crystal & space group & case & method & remark & relaxed W$_{sep}$ (total for the two surfaces) [J/m^2] \\
\hline
iridium & Fm-3m & (111) cleavage through a layer of substitutional La on Ir sites, La areal density 3.91 nm⁻², i.e. 1 per 4 in-plane primitive cells, uncharged cell, interlayer spacing 2.22 Å at the cut & PBEsol on rescaled r²SCAN geometries & not checked against measurements; may be of another magnetic state & 2.81 \\